Simulation summary

Calculations on ZrNbO<sub>4</sub>F in P222<sub>1</sub>, #17 with r²SCAN yield a cell parameter a of 4.147 angstrom, a lattice parameter b of 6.215 angstrom and a unit cell dimension c of 7.241 angstrom. Calculations on Mn<sub>4</sub>Co<sub>8</sub>GaSi<sub>3</sub> in R-3m, #166 with GGA-PBEsol yield a cell parameter a of 3.943 angstrom and a unit cell dimension c of 38.65 angstrom. With r²SCAN, we obtain for Ru substituting for W in WAs2 in C2/m (1 in 12) a cell parameter a of 9.060 angstrom, a lattice parameter b of 3.367 angstrom, a unit cell dimension c of 7.692 angstrom, an average distance from the impurity site to the 11 nearest atoms of 2.827 angstrom and a volume change per atom of -0.037 %. With HSE, we obtain for bromellite (BeO) a cell parameter a of 2.688 angstrom and a unit cell dimension c of 4.363 angstrom. When it is measured, a = 2.698, c = 4.377 Å (alpha, 298 K). With r²SCAN, we obtain for ordered Cd<sub>0.75</sub>Zn<sub>0.25</sub>Se<sub>0.5</sub>Te<sub>0.5</sub> in Amm2, #38 a cell parameter a of 4.390 angstrom, a lattice parameter b of 8.866 angstrom and a unit cell dimension c of 12.45 angstrom. Calculations on Cl replacing Se (next to 3 Cd and 1 Hg) in Cd<sub>4</sub>Hg<sub>3</sub>S<sub>5</sub>Se<sub>2</sub> in Cm, #8 (substitution level 1/6) with r²SCAN yield a cell parameter a of 7.340 angstrom, a lattice parameter b of 4.236 angstrom, a unit cell dimension c of 24.37 angstrom, an average distance from the impurity site to the 4 nearest atoms of 2.887 angstrom and a volume change per atom of 1.166 %. With GGA-PBEsol, we obtain for Ti replacing Ta in M'-GdTaO<sub>4</sub> (Ti doping level: 12.5%) a cell parameter a of 5.130 angstrom, a lattice parameter b of 5.457 angstrom, a unit cell dimension c of 5.334 angstrom, an average distance from the impurity site to the 6 nearest atoms of 2.014 angstrom and a volume change per atom of -0.607 %. Calculations on Bi substituting for Te (site 1 of 3) in a sheet of WMoSeTe3 (1 in 18) with r²SCAN yield a cell parameter a of 3.493 angstrom, a lattice parameter b of 6.053 angstrom, a thickness d from the bottommost to the topmost atom of 3.847 angstrom, an average distance from the impurity site to the 3 nearest atoms of 2.859 angstrom and a per-atom area change ΔA/A<sub>0</sub> of -0.144 %.